DFT results

Calculations on Sn5STe4 in Imm2 with MACE-MPA-0 (machine-learned potential) (remark: without LO-TO splitting) yield a top zone-centre optical mode of 172 cm^-1. With MACE-MPA-0 (machine-learned potential), we obtain for CoCu6 in R-3m (remark: without LO-TO splitting) a top zone-centre optical mode of 231 cm^-1. Calculations on La4PtCu2Pd in Pmm2 with PET-OMat-S (machine-learned potential) (remark: without LO-TO splitting) yield a top zone-centre optical mode of 130 cm^-1. With MACE-MPA-0 (machine-learned potential), we obtain for BaAu2O2 in I4_1/amd (remark: without LO-TO splitting) a top zone-centre optical mode of 498 cm^-1. Calculations on a two-dimensional crystal of ordered Hf0.5Zr0.5STe (+1% uniaxial strain in its plane, at right angles to a shortest lattice vector) with GGA-PBEsol (remark: without LO-TO splitting) yield a top zone-centre optical mode of 304 cm^-1. With MACE-MPA-0 (machine-learned potential), we obtain for UCo2Ni2In in Imm2 (remark: without LO-TO splitting) a top zone-centre optical mode of 277 cm^-1. With GGA-PBEsol, we obtain for ordered Hf0.5Ti0.5CoGe2 in P4mm (remark: without LO-TO splitting) a top zone-centre optical mode of 316 cm^-1. With GGA-PBEsol, we obtain for ordered Zr1.5Ti0.5CPb in P3m1 (remark: without LO-TO splitting) a top zone-centre optical mode of 588 cm^-1. With SevenNet-l3i5 (machine-learned potential), we obtain for CaAsF in Cmcm (remark: doubtful: it relaxed to a cell whose proportions differ from the given one's by over 8%; without LO-TO splitting) a top zone-centre optical mode of 288 cm^-1. With PET-OMat-S (machine-learned potential), we obtain for TiTa15 in Pm-3m (remark: without LO-TO splitting) a top zone-centre optical mode of 181 cm^-1. With PET-OMAD-S (machine-learned potential), we obtain for ordered La2S0.5Se2.5 in Immm (remark: without LO-TO splitting) a top zone-centre optical mode of 231 cm^-1. Calculations on C5H5ClIAs in P2_1/m (at 1 GPa) with r²SCAN+D3(BJ) (remark: without LO-TO splitting) yield a top zone-centre optical mode of 3195 cm^-1. With PET-OMat-S (machine-learned potential), we obtain for Co5PtNi2 in I4/mmm (remark: without LO-TO splitting) a top zone-centre optical mode of 243 cm^-1. With PET-MAD-S 1.6+D3(BJ) (machine-learned potential), we obtain for KBaAs in F-43m (remark: without LO-TO splitting) a top zone-centre optical mode of 138 cm^-1. Calculations on FeNiAl2 in P4/mmm with optB86b-vdW (remark: without LO-TO splitting) yield a top zone-centre optical mode of 388 cm^-1. Calculations on Pb3CdSe4 in P4/mmm with GGA-PBEsol (remark: without LO-TO splitting) yield a top zone-centre optical mode of 160 cm^-1.